| crystal | symmetry | theory | remark | DOS within ~0.4 eV of E_F [states/eV per atom] |
|---|---|---|---|---|
| B₈BaMg | #31 | PBE+D3 | doubtful | 0.052 |